MACE-MPA-0 (machine-learned potential) predicts that Sr2Ca2Sb2Te (No. 139) has a volume of 39.0 Å^3/atom.